open-framework Si (Si24) (space group Cmcm), external pressure of 8 GPa / GLLB-SC / conduction-band effective mass: 0.30 m_0; vs observed: Si (phase not stated) at ambient pressure: electron mass 0.19 m_e (smallest effective mass)